[HSE06] HgZnS2 (Cm): volume per atom = 22.7 Å^3/atom